DFT results

| Crystal | Space group | System | lab value | Functional | Remark | Result |
|---|---|---|---|---|---|---|
| SrBNCl2 | P321 | - | - | G0W0 from r²SCAN | - | least direct gap by G0W0 from r2SCAN 5.68 eV; excess of the least direct gap over the band gap by G0W0 from r2SCAN 0.00 eV |
| GdHTe | P-6m2 | - | - | DFT (r2SCAN) | - | largest atomic moment 6.91 μB; magnetisation 0.00 T; lead of parallel spins over the best other order -6 meV per magnetic atom |
| Co (cobalt) | Fm-3m | no spin | Co (A1, Fm-3m): band gap = 0 eV (metallic, no gap) | DFT (r2SCAN) | - | computed band gap 0.00 eV |
| ZnSe doped to 10^20.7 cm⁻³ with nitrogen, grown at 600 °C in 10^0 bar of hydrogen with the anion chemical potential a fraction 0.04 of the way from the anion-poor to the anion-rich limit, and subsequently annealed at 600 °C | - | - | - | Our DFT code (r²SCAN) | - | log10 of the holes per cm³ 20.58; log10 of the solubility per cm³ 19.41; supersaturation 0.224 eV |
| Sr2Ca(BO3)2 | C2/m | - | - | an optimally tuned hybrid (PBE-based) | - | tuned share of exact exchange at short range 32.7 %; spread of the Wannier function that it's tuned on 1.07 Å² |
| ordered Cs0.5Li0.5ZrS2 | R-3m | (0001) surface plane | - | DFT (PBE) | - | surface energy 0.19 J/m² |
| SrLu4Rh5 | P4/mmm | (001) surface | - | DFT (PBE) | - | work function 2.15 eV |
| Si: silicon with 1 C and 2 Si added, structure ba9000 | - | - | - | Our DFT code (PBEsol) | - | energy from the start -0.23 eV |
| Ra2ZnN2 | I4/mmm | - | - | r²SCAN+rVV10 | - | energy of formation -0.50 eV per atom |
| Rb2TiCl4F2 | C2/m | - | - | r²SCAN+rVV10 | - | mean electron mass 3.97 electron masses |
| Tl(BF4)F2 | P2_1/c | - | - | r²SCAN+rVV10 | - | energy of formation -2.54 eV per atom |
| SrZnF4 | Cmc21 | - | - | DFT (r2SCAN) | - | computed band gap 5.14 eV |
| LaThGeAs | P4/mmm | - | - | DFT (r2SCAN) | - | net moment 0.00 μB per atom |
| GaSb with 10% AlSb, doped with 10^18.5 cm⁻³ Ge, grown at 525 °C with anion share 0.2 | - | - | - | VASP (PBEsol with hybrid band edges) | - | log10 of the holes per cm³ 18.51; log10 of the solubility per cm³ 20.12; supersaturation -0.528 eV |
| LaZrSi | I4/mmm | - | - | r²SCAN+rVV10 | - | volume 25.3 Å³ per atom |
| Sn in Al32Ga14B2N48 at +1% strain | - | - | - | VASP (PBEsol, Makov-Payne) | - | (+/−) depth -0.229 eV; correlation energy U 0.564 eV |
| RhTlGe | P4/nmm | no spin | - | r²SCAN+rVV10 | - | density 9.32 g/cm³; cohesive energy 4.28 eV/atom; states at Fermi level 0.30 per eV per atom |
| CsBa2NbO5 | I4/mcm | - | - | DFT (r2SCAN) | - | net moment 0.00 μB per atom |
| BaTb2PdO5 | P4/mbm | - | - | DFT (r2SCAN) | 4f moments left out | net moment 0.00 μB per atom |
| BAs grown at 900 °C with anion share 0, incorporating 25% BP and 10^18.78 beryllium atoms per cm³ | - | - | - | VASP (PBEsol) | - | log10 of the holes per cm³ 18.78; supersaturation -0.380 eV |
| Ta12Ge16Si8H | P1 | no spin | - | DFT (r2SCAN) | - | energy of formation -0.23 eV per atom |
| GaN: GaN with 3 Be and 2 H added, and 3 Ga removed, in charge state −1, structure 73f7b8 | - | - | - | Our DFT code (PBEsol) | - | energy from the start -0.41 eV |
| glaserite-type Cs1.5Na0.5MoO4 | - | - | - | DD-r²SCANH with spin-orbit coupling | - | excess of the least direct gap over the band gap by DD-r2SCANH 0.03 eV |
| Sn4As3 | R-3m | - | - | r²SCAN+rVV10 | - | net moment 0.00 μB per atom |
| Ba2MgGe2 | Cmcm | - | - | DFT (r2SCAN) | - | net moment 0.00 μB per atom |
| Rh2Pt2Au | I4/mmm | - | - | DFT (r2SCAN) | - | computed band gap 0.00 eV |
| LaSb2 (lanthanum diantimonide) | I4/mmm | - | - | DFT (PBE) | - | density 6.13 g/cm³; energy above competing phases 154 meV/atom; cohesive energy 3.93 eV/atom; states at Fermi level 0.49 per eV per atom |
| Ni3Sb3Te | P3m1 | - | - | DFT (r2SCAN) | - | net moment 0.00 μB per atom |
| IrBe | Pm-3m | - | - | DFT (r2SCAN) | - | energy of formation -0.58 eV per atom |
| W4TcP5 | C2 | - | - | DFT (r2SCAN) | - | energy of formation -0.44 eV per atom |
| Ag4TiTe4 | P-43m | - | - | r²SCAN+rVV10 | - | volume 28.7 Å³ per atom |
| AgCuI2 | I-42d | - | - | r²SCAN+rVV10 | - | energy of formation -0.20 eV per atom |